DFT results

compound; space group; case; functional; remark; electron effective mass [m_e]
PbCdBaSrTe4; P-1, #2; -; DFT (r2SCAN); doubtful; 0.20
TiMnPtAl; F-43m; -; TASK; -; 0.89
Cs2HOCl; P2_1/m, #11; -; WC; -; 0.41
TlSe-type InKS2; I4/mcm, #140; -; MGGAC; -; 0.34
Pt2HfMgSb2; I-42d, #122; -; HISS; -; 0.09
Sn4GeSSe9; Cm, #8; -; optB88-vdW; doubtful; 0.38
MoW2S4Te2; Cm, #8; 2D sheet, 2 layers; r2SCAN+D3(BJ); -; 0.54
Cu4Sc2Y2O4TeSe3; I4mm, #107; -; MS0; -; 2.06
ZnMg2CdTe4; Pmm2, #25; -; hybrid DFT (HSE06); -; 0.15
Bi3Ca4SbO14; C2/m, #12; -; DFT (PBEsol); -; 0.29
RbSrCl3; Pnma; -; SOGGA; -; 0.41
Ni2Y2O5; P4_2/m, #84; -; TM; -; 2.11
CoI3; C2/m, #12; 2D sheet, 2 layers; rVV10; doubtful; 2.97
ZrCd2O4; P4_322, #95; -; DFT (PBEsol); -; 0.33
Si2SSe3; C2/m, #12; -; BEEF-vdW; -; 0.95
CdPbI4; C2/m, #12; 2D sheet, 1 layer; r2SCAN+D3(BJ); -; 0.75
Hf3Ca2O8; C2/m, #12; -; DFT-LDA; -; 0.94
HfTeSe4; C2/m; -; optB88-vdW; -; 0.11
Ba3SrMg2Si4O14; Cm; -; DFT (PBEsol); -; 0.44
AlRbPH; P6_3mc, #186; -; DFT-LDA; -; 0.45
InSbSSe2; P3m1, #156; -; revTPSS; -; 0.17
SnGe2ZnO4; Pm, #6; -; r2SCAN+rVV10; -; 0.49
SrSiV2O8; P-3, #147; -; LDA+U; -; 2.56
LuSbI6; C2, #5; -; optB88-vdW; -; 1.43
Be8Se5O3; Cm, #8; -; DFT (r2SCAN); -; 0.43
KMg3CdP3; Pmm2; -; DFT-LDA; -; 0.37
Ag6P2TeS7; Pm, #6; -; PBEsol+D3; -; 0.23
YKFr2Br6; Fm-3m, #225; -; SG4; -; 0.35
ZrS2; R-3m; sheet, 1 layer; DFT-LDA; -; 0.44
TaInOBr4; C2, #5; 2D sheet, 1 layer; rVV10; -; 0.47
TeSe2; C2; sheet, 3 layers; HISS; -; 0.58
Fr5AuBr4; I4/mmm; -; DFT (r2SCAN); -; 0.45